Simulation summary

gaseous Zr(SH), name: (sulfanyl)zirconium by ωB97M-V//ωB97X-D3(BJ) (remark: spin-contaminated) => Zr 5s share of the extra electron's orbital in the rearranged anion 50 %, Zr 4d share of the extra electron's orbital in the rearranged anion 26 %, S 3p share of the extra electron's orbital in the rearranged anion 4 %, share of the extra electron's orbital in the rearranged anion that lies outside the free atoms' occupied shells 16 %, root-mean-square radius of the extra electron's orbital in the rearranged anion 2.1 Å
Cu(100) + 7.9 H/nm² (adsorbed on the bare surface), cell area 1.01 nm² by r2SCAN+rVV10 (remark: a rebuilt layer, which a real surface needn't reach) => mean Bader charge (added H bonded to 3 Cu) -0.30 e, mean H-Cu bond length (added H bonded to 3 Cu) 1.716 Å
Mn-doped Σ9 (221)[1-10] symmetric tilt grain boundary of fcc Rh, lowest-energy site, one solute atom per 0.87 nm² by r2SCAN => shortest Mn-Rh distance from the solute 2.67 Å, Bader charge of the Mn solute 0.92 e, Hirshfeld magnetic moment of the Mn solute 3.68 μB, Voronoi volume of the Mn solute 13.8 Å³
L12 Pt3Zn, r2SCAN-optimized geometry by HSE06 => product ρλ of resistivity and mean free path (constant mean free path) 7.52 ×10⁻¹⁶ Ω m²